According to r2SCAN, Ta2Mn21C6 (Fmm2) has a magnetization of 1.05 T and a spin polarization of the density of states at the Fermi level of 8 %.
According to r2SCAN, Ba1 Ca1 Ni1 Sr2 (P4/mmm, No. 123) has a magnetization of 0.025 T and a spin polarization of the density of states at the Fermi level of -47 %.
According to r2SCAN, Fe1 Ir2 W1 (Pmmm, No. 47) has a magnetization of 0.59 T and a spin polarization of the density of states at the Fermi level of -25 %.
According to r2SCAN, As2 O8 Pb1 Pu1 (C2/m, No. 12) has a magnetization of 0.24 T.
At the r2SCAN level, Au1 Ge2 La6 (Immm, No. 71) shows a magnetization of 0.012 T and a spin polarization of the density of states at the Fermi level of -14 %.
At the r2SCAN level, Co2 La2 Ni15 (R-3m, No. 166) shows a magnetization of 0.53 T and a spin polarization of the density of states at the Fermi level of -66 %.
According to r²SCAN+rVV10, Ac3 K4 Np1 S8 (R-3m, No. 166) has a magnetization of 0.098 T.
At the r²SCAN+U level, BaGd2CrO5 (Immm) shows a magnetization of 1.11 T and a spin polarization of the density of states at the Fermi level of 14 %.